{"formula": "CuIn2AsSe2", "sg": "I-4m2", "xc": "r2SCAN meta-GGA", "frequency of the lowest Γ-point optical mode (negative values denote imaginary frequencies) [cm-1]": 45.67}
{"formula": "ordered Hf5Zn0.5Cd0.5", "sg": "I4/mmm", "xc": "DFT (PBEsol)", "longitudinal acoustic velocity (polycrystalline average) [km/s]": 3.586, "speed of sound (shear waves, polycrystal) [km/s]": 1.859, "Debye temperature from elastic constants [K]": 225.3}
{"formula": "Al3BN2P2", "sg": "P-4m2", "case": "at 8 GPa", "xc": "PBE0-1/3", "theoretical smallest direct gap [eV]": 2.400}
{"formula": "ordered NbAs0.125P0.875", "sg": "Cmm2", "xc": "r2SCAN+SOC", "theoretical band gap [eV]": 0.00}
{"formula": "Ti3Ru", "sg": "Immm", "case": "on the lattice of Zr3Ru", "xc": "DFT (PBEsol)", "density of states N(E) averaged over approximately EF ± 0.2 eV [states/eV per atom]": 1.309, "⟨vF⟩ [10⁵ m/s]": 1.966}
{"formula": "LuNi2P2", "sg": "P-3m1", "xc": "SCAN+rVV10", "density of states N(E) averaged over approximately EF ± 0.2 eV [states/eV per atom]": 0.735}
{"formula": "RbK2LaCl6", "sg": "R3", "xc": "MACE-MPA-0 (machine-learned potential)", "bulk modulus [GPa]": 12}
{"formula": "Ga5Al2P3Sb4", "sg": "R3m", "case": "-1.5% biaxial strain in the (0001) plane", "xc": "DFT (PBEsol)", "frequency of the lowest Γ-point optical mode (negative values denote imaginary frequencies) [cm-1]": 28.56}